1. ordered In0.5Ga0.5P0.25Sb0.25As0.5 in C2, no. 5: GGA-PBEsol cell volume per atom 26.1 Å^3/atom